First-principles data

crystal & space group & case & functional & remark & result \\
\hline
amorphous SiO$_2$ surface bearing 4.1 OH groups per nm² & - & reaction O-H* + MoCl5 → O-MoCl4* + HCl at a full inhibitor layer of 1,2,4-triazole (bound by triazole + OH* → C2H2N3* + H2O; 3.4 per nm²), 1.45 nm² periodic slab, gas held at 10 Pa & transition-state theory on HSE06-D3(BJ)//r2SCAN+rVV10 & not checked against measurements; one patch of a glass that a learned potential made; the slab has a lower form; with estimated vibrations & log10 of the rate constant of the reaction from the adsorbed state in s⁻¹ (400 °C) -14.0 \\
fluorinated monoclinic HfO2(-111), with 18.3 F per nm² & - & O atom (bonded to H and C; donating an H bond to F) of intact adsorbed acetic acid, coverage 0.76 per nm² & HSE06 ΔSCF on r2SCAN+rVV10 geometries & not checked against measurements; the surface is metastable, as it has a lower form; a bond of the surface opens & core-level O 1s binding-energy shift (relative to O bonded to H and C in gaseous AcOH) 0.58 eV \\
polar orthorhombic (Pca21) HfO2 with Ca on 6.25% of the cation sites and Mo on 6.25% of the cation sites & - & stress-free, one quasi-random Hf28Ca2Mo2O64 cell & r2SCAN+rVV10 & not checked against measurements & lattice constant a 5.237 Å; lattice constant b 5.027 Å; lattice constant c 5.056 Å \\
surface dissociation step Al(CH$_2$CHCH$_2$)I* + * → Al(CH$_2$CHCH$_2$)* + I* on Al/Ni-terminated NiAl(110) & - & - & harmonic transition-state theory on r2SCAN+rVV10//rev-vdW-DF2 & the same calculation in rev-vdW-DF2 missed its lab check on barriers; only an estimate, as no saddle converged & log10 of the forward rate constant in s⁻¹ (200 °C) 11.7; log10 of the forward rate constant in s⁻¹ (300 °C) 11.9; log10 of the forward rate constant in s⁻¹ (400 °C) 12.0; log10 of the backward rate constant in s⁻¹ (300 °C, per site at unit coverages) 10.2 \\
underdense amorphous InGaZnO$_4$ of density 5.24 g/cm³ & - & O atom (bonded to 2 In and 1 Ga at 1.82 to 2.29 Å), undefected host, quenched structure no. 3 & r2SCAN with semicore states & such values missed their lab check; a learned potential made the glass & quadrupole coupling C_Q of ¹⁷O 4.34 MHz \\
organosilicate glass (SiCOH) with 25% of the bridging O atoms replaced by CH$_2$ (Si$_{32}$C$_{16}$O$_{48}$H$_{32}$ supercell) & - & one Ar atom, bottleneck in one cell, ring of 8 Si + 3 C + 5 O, center 1.76 Å from the closest atom of the pristine glass, closest contact d(Ar–H) = 2.32 Å & r2SCAN+rVV10 & the glass is a bond-switching model & length of the hop over the barrier 8.7 Å; largest net move of an atom of the glass in the hop over the barrier 0.4 Å; barrier of that single hop from its shallower side (at coarser settings) 0.75 eV; barrier of that single hop from its deeper side (at coarser settings) 0.76 eV \\
aqueous cleavage of the As-O bond of As(OH)2-OAs(OH)2 (a cluster model of the native oxide of a III-V compound of As) by HF2⁻ & - & 3 extra explicit H2O, [etchant] = 1 M, direct route, no adduct & PBE0-D3(BJ)/SMD//B3LYP-D4 & this method missed its lab check & Gibbs energy barrier at 25 °C (largest rise from the reactants or any minimum reached first) 59.4 kJ/mol; log10 of the Eyring rate per bond in s⁻¹ (25 °C, 1 mol/L of etchant) 2.4 \\
sapphire (aluminum(III) oxide) & - & V$_{\mathrm{O}}$-V$_{\mathrm{O}}$, charge -1, spin 1/2, about Ci symmetry, nucleus: O with 4 Al at 1.86 to 1.96 Å, 3.84 Å from the atom with the most spin, mean of 2 alike & HSE06 & - & principal ¹⁷O hyperfine value (smallest in size) -13.7 MHz; principal ¹⁷O hyperfine value (middle in size) -13.7 MHz; principal ¹⁷O hyperfine value (largest in size) -17.3 MHz; core-polarization part of the isotropic ¹⁷O hyperfine coupling 0.57 MHz \\
the reaction SiClI3* → SiClI2* + I* on Co/Si-terminated CoSi(100) & - & - & RPBE//rev-vdW-DF2 & - & energy of the transition state relative to the gas-phase reactant -1.21 eV \\
hydroxylated (0001) surface of wurtzite ZnO with 5.6 bridging OH groups per nm² & - & O atom (in C2H5O; bonded to C, and to Zn of the surface; accepting 2 H bonds from O) of reacted EtOH (split into C2H5O (on Zn) and H (on O)), coverage 0.92 × 10¹⁴ cm⁻² & PBEsol ΔSCF on r2SCAN+rVV10 geometries & not checked against measurements; the slab has an unscreened polarization field; other products may be lower & core-level O 1s binding-energy shift (relative to O bonded to H and C in gaseous EtOH) -4.67 eV \\
reaction H$_2$O + GaCl$_2$(AsH$_2$)(H$_2$O) → AsH$_3$ + GaCl$_2$(OH)(H$_2$O) in aqueous solution & - & solutes in molecular (undissociated) form, 1 M in pure water, implicit solvation only & r2SCAN-D4/SMD//B3LYP-D4 & checked against only a few measurements & Gibbs energy of reaction at 25 °C 1.2 kJ/mol \\
polar orthorhombic HfO$_2$ (space group 29) with a cation-site Zr fraction of 50% & - & zero external stress, single Hf$_{16}$Zr$_{16}$O$_{64}$ SQS cell, concerted ferroelectric switching by O migration across the cation layers via Pbcm & PBEsol & the same calculation in r2SCAN+rVV10 missed its lab check; real films switch at far lower fields & intrinsic coercive field from the path's steepest slope (forward) 16.1 MV/cm; intrinsic coercive field from the path's steepest slope (backward) 16.1 MV/cm \\
model ruthenium native oxide, disordered RuO$_2$ on Ru(0001), OH density 3.8 per nm² & - & tricarbonyl(trimethylenemethane)ruthenium adsorbed on a full inhibitor layer of butanethiol (bound by BuSH + OH* → C4H9S* + H2O; 3.8 per nm²), 1.57 nm² periodic slab, gas held at 10 Pa & transition-state theory on rev-vdW-DF2//r2SCAN+rVV10 & not checked against measurements; its electronic state is in doubt; one patch of a glass that a learned potential made; with estimated vibrations & log10 of the equilibrium fractional coverage by the intact molecule, ignoring reactions (250 °C) -9.4 \\
Mo$_3$Al$_8$ & C2/m & O$_{\mathrm{i}}$, cell_angle_beta 101 & RPBE & not checked against measurements; may not be converged with the cell's size & formation energy relative to that of O's most stable site (extreme Al-rich limit, where a native defect costs no energy) 1.51 eV; formation energy relative to that of O's most stable site (extreme Mo-rich limit, where a native defect costs no energy) 0.00 eV; formation energy relative to that of O's most stable site (chemical potentials midway between their two extremes) 0.32 eV \\
A7 P & R-3m & r2SCAN structure & HSE06 & without dispersion, so weakly bound layers or chains may lie too far apart & ballistic conductance per area (across the (0001) plane) 0.133 ×10¹⁵ S/m²; ballistic conductance per area (across the (10-10) plane) 0.154 ×10¹⁵ S/m²; ballistic conductance per area (across the (11-20) plane) 0.158 ×10¹⁵ S/m²; ballistic conductance per area (across the (10-11) plane) 0.156 ×10¹⁵ S/m² \\
gas-phase dissociative ionization e⁻ + GeMe3Et → GeMe3 + C2H5⁺ + 2 e⁻ & - & - & B2GP-PLYP-D3(BJ)//ωB97X-D3(BJ) & not checked against measurements & thermochemical threshold energy at 0 K 11.34 eV \\
reaction Ru(EtCp)(dmpd)* → Ru(CH3C(CH)CHC(CH2)CH3)(EtCp)* + H* on Ru(0001) precovered with 3.8 NH per nm² & - & 1.59 nm² cell, dmpd: 2,4-dimethylpentadienyl & harmonic transition-state theory on optB88-vdW//rev-vdW-DF2 & the same calculation in rev-vdW-DF2 missed its lab check on clean surfaces' barriers; may be too fast, as any rise to the separated fragments isn't counted & log10 of the forward rate constant in s⁻¹ (200 °C) 6.0; log10 of the forward rate constant in s⁻¹ (300 °C) 7.2; log10 of the forward rate constant in s⁻¹ (400 °C) 8.0 \\
gas-phase reaction ZrCp(NMe2)3 → ZrCp(NMe2)2 + NMe2 & - & - & a collision-limit estimate on PBE0-D3(BJ) & not checked against measurements & log10 of an upper bound on the high-pressure rate constant in s⁻¹ (200 °C) -16.5; log10 of an upper bound on the high-pressure rate constant in s⁻¹ (300 °C) -10.2; log10 of an upper bound on the high-pressure rate constant in s⁻¹ (400 °C) -5.7 \\
MoF6 adsorbed on bare cubic TaN(100), distorted & - & coverage 0.65 per nm², intact & RPA@PBEsol//r2SCAN+rVV10 & not checked against measurements; the thin slab distorts; the surface is metastable, as it has a lower form; at best metastable, as a reacted form is lower in r2SCAN+rVV10 & adsorption energy (negative if bound) -5.77 eV \\
amorphous In-Ga-Zn oxide (In:Ga:Zn = 2:1:1) & - & O atom (bonded to 1 In, 1 Ga and 1 Zn; 2.28 Å from the defect) at interstitial H (charge -1; as a hydroxyl; nearest metals Ga at 2.5 Å, Ga at 2.6 Å, In at 2.8 Å, Ga at 3.1 Å and Ga at 3.1 Å) & r²SCAN & such values missed their lab check; a learned potential made the glass; it may ionize in a larger cell; metals trap two of the electrons, and in HSE06 such forms are almost never as stable as charge +1; includes a lasting rearrangement of the glass & quadrupole coupling C_Q of ¹⁷O 5.19 MHz; field-gradient asymmetry η 0.55 \\
SiH3Cl adsorbed on W(110) & - & - & optB88-vdW//rev-vdW-DF2 & the same calculation in rev-vdW-DF2 missed its lab check on binding energies; some starts fell apart, so it may be short-lived & harmonic free energy of adsorption at 10 Pa (200 °C) -1.32 eV; harmonic free energy of adsorption at 10 Pa (300 °C) -1.07 eV; harmonic free energy of adsorption at 10 Pa (400 °C) -0.82 eV \\
SiO$_2$ on the {0001} faces of 4H-SiC & - & Si dangling bond (backed by three O) (charge -1; 4.7 Å into the amorphous SiO2 from the interface at the Si face (0001) of 4H-SiC; nearest its centre are Si at 0.0 Å, O at 1.7 Å and O at 1.7 Å) in a stack & PBEsol on HSE06 geometries & atoms' shifts narrowly missed their lab check; one small model of the interface & initial-state Si 2p binding-energy shift caused by the defect (one atom 0.0 Å from the defect's centre) -2.39 eV; initial-state O 1s binding-energy shift caused by the defect (mean over 2 atoms 1.7 Å from the defect's centre) -1.76 eV; initial-state O 1s binding-energy shift caused by the defect (one atom 1.8 Å from the defect's centre) -1.88 eV; initial-state O 1s binding-energy shift caused by the defect (one atom 2.9 Å from the defect's centre) -0.98 eV; initial-state Si 2p binding-energy shift caused by the defect (mean over 2 atoms 2.9 Å from the defect's centre) -1.16 eV; initial-state Si 2p binding-energy shift caused by the defect (one atom 3.1 Å from the defect's centre) -1.10 eV \\
clean hexagonal La$_2$O$_3$(0001) & - & Cl atom (in Cl3Hf; bonded to Hf) of the adsorbed product of the step HfCl4 → HfCl3* + Cl*, coverage 0.83 × 10¹⁴ cm⁻² & r2SCAN ΔSCF on r2SCAN+rVV10 geometries & not checked against measurements; the product may have lower forms & initial-state part of the Cl 2p3/2 shift (relative to Cl bonded to Hf in gaseous HfCl4) -2.50 eV \\
gallium monoarsenide & F$\bar{4}$3m & ordered alloy with silicon at a site fraction x = 1/8 on the arsenic sublattice, electrically neutral F$\bar{4}$3m cell of Ga$_8$As$_7$Si, tensile test along [111], fully relaxed apart from the imposed strain & r²SCAN & - & true tensile stress (at 15% tensile strain) 13.5 GPa; true tensile stress (at 16.6% tensile strain) 13.6 GPa; true tensile stress (at 17.5% tensile strain) 13.6 GPa; true tensile stress (at 18.8% tensile strain) 13.2 GPa; true tensile stress (at 20% tensile strain) 12.6 GPa \\
Nb2N & P-31m & H trapped at a vacancy of Nb, H next to 3 Nb and 1 N & r²SCAN & - & shortest H-Nb distance 1.93 Å; shortest H-N distance 2.37 Å; distance of H from the nearest ideal Nb site (a vacated one) 1.45 Å \\
gaseous MgH(NEtMe) & - & name: (ethylmethylamido)hydridomagnesium & CCSD(T)//ωB97X-D3(BJ) & not checked against measurements & vertical ionization energy 7.53 eV; adiabatic ionization energy 7.27 eV; adiabatic electron affinity 0.21 eV; anion vertical detachment energy 0.86 eV \\
SiH$_2$F$_2$* → SiHF$_2$* + H* on Ir(211) & - & - & RPBE//rev-vdW-DF2 & it probably has a faster way to split; the saddle is mainly another motion than the bond's breaking; the reactant is unbound in this method, so this means little; the top lies below the separated reactants or products & activation barrier from the adsorbed reactant -0.02 eV \\
amorphous Si3N4 with 4.3 NH2 and 4.3 NH per nm² & - & reaction N-H* + HfCl4 → N-HfCl3* + HCl at a full inhibitor layer of pivalic acid (bound by tBuCOOH + NH2* → C5H9O2* + NH3; 3.4 per nm²), 1.16 nm² cell, gas at 10 Pa & transition-state theory on HSE06-D3(BJ)//r2SCAN+rVV10 & not checked against measurements; from a constrained structure, not a true saddle; its edge-sharing tetrahedra may be unusually reactive; one patch of a glass that a learned potential made; the slab has a lower form; with estimated vibrations & Arrhenius activation energy of the reaction from the adsorbed state (250 °C) 3.40 eV; log10 of the rate constant of the reaction from the adsorbed state in s⁻¹ (250 °C) -21.9; log10 of the reaction probability per collision (250 °C) -35.2 \\
the aqueous half-reaction [Co(C3H4N2)(H2O)5]³⁺ + e⁻ ⇌ [Co(C3H4N2)(H2O)5]²⁺ & - & ligand, in any protonation state: pyrazole & LC-ωPBE-D3(BJ)/SMD//B3LYP-D4 with no outer waters and a literature proton hydration energy & the same calculation in ωB97M-V/SMD missed its lab check; the method's mean absolute error on like measurements is 0.44 V & standard reduction potential vs SHE 2.44 V \\
Cu native-oxide surrogate, Cu$_2$O(100) with 5.6 bridging OH per square nanometer & - & reaction [C6H6N]* + Ru(EtCp)2 → EtCp* + [C6H6N]Ru(EtCp) (Ru(EtCp)2 = bis(ethylcyclopentadienyl)ruthenium) at a full inhibitor layer of aniline (bound by aniline + OH* → C6H6N* + H2O; 4.2 per nm²), 1.43 nm² periodic slab, gas held at 10 Pa & transition-state theory on optB88-vdW//r2SCAN+rVV10 & not checked against measurements; a surface atom is drawn up, over an unknown barrier; from a constrained structure, not a true saddle; with estimated vibrations & log10 of the rate constant of the reaction from the adsorbed state in s⁻¹ (250 °C) -35.8 \\
a-In–Ga–Zn–O with cation ratio In:Ga:Zn = 4:1:1 & - & O atom (bonded to 4 In; 3.92 Å from the defect) at an O vacancy holding one H (charge -1; as H on metal; the missing O was bonded to 4 In; nearest metals Ga at 1.7 Å, In at 1.7 Å, In at 1.8 Å, In at 3.2 Å and Zn at 3.6 Å) & LAK on r2SCAN geometries & such values missed their lab check; a learned potential made the glass; it may ionize in a larger cell; metals trap two of the electrons, and in HSE06 such forms are almost never as stable as charge +1 & quadrupole coupling C_Q of ¹⁷O -2.34 MHz \\
HF adsorbed on bare zinc-blende ZnS(110) & - & non-dissociative adsorption, θ = 0.82 nm⁻² & r2SCAN+rVV10 & this method missed its lab check & adsorption energy (negative if bound) -0.64 eV \\